First-principles data

Compound & Symmetry & System & Theory & Nuclear quadrupole coupling constant (NQCC) of gallium-69 [MHz] & η$_{Q}$ & ∫(ρ↑ − ρ↓) dV over the atom's Voronoi cell [electrons] & l = 0 projected spin population in the atom's PAW sphere [electrons] & p-orbital spin population in the atom's PAW sphere [electrons] & d-orbital spin population in the atom's PAW sphere [electrons] \\
\hline
wurtzite GaN & P63mc & B on Ga's site next to In on Ga's site, charge +1, spin 1/2, about C1 symmetry, nucleus: Ga with 4 N at 1.93 to 1.95 Å, 1.93 Å from the atom with the most spin, the higher in isotropic coupling's size of 2 such & hybrid DFT (HSE06) & 13.2 & 0.04 & -0.005 & -0.006 & -0.011 & 0.009 \\